r²SCAN+SOC predicts that a neutral Rh-on-Mo antisite (RhMo) in MoRh<sub>2</sub> (Cmcm) (36-atom simulation cell) has an average DOS within approximately ±0.4 eV of the Fermi level of 0.757 states/eV per atom.

PBEsol predicts that a neutral Sn vacancy (VSn) (site 2 of 3) in Au<sub>2</sub>Cu<sub>3</sub>InSn<sub>6</sub> (P-3m1) (36-atom simulation cell) has an average DOS within approximately ±0.4 eV of the Fermi level of 0.394 states/eV per atom.